formula	symmetry	case	functional	relaxed interlayer spacing (layers 1 and 2 from the top) [Å]	relaxed interlayer spacing (layers 2 and 3 from the top) [Å]	relaxed interlayer spacing (layers 3 and 4 from the top) [Å]
cubic PtAl2 (platinum dialuminide)	Fm-3m, No. 225	freestanding 1.67-nm-thick (100)-oriented thin film, atomic layers: 11, termination: Al on both faces	DFT-r2SCAN	1.306	1.559	1.472
tetragonal Al3Ti (titanium trialuminide)	I4/mmm, No. 139	freestanding 1.13-nm-thick (101)-oriented thin film, D0₂₂ structure, 13 atomic layers, Al-terminated on both faces with the cut 0.87 Å above the next Al layer	DFT-r2SCAN	0.717	0.845	0.945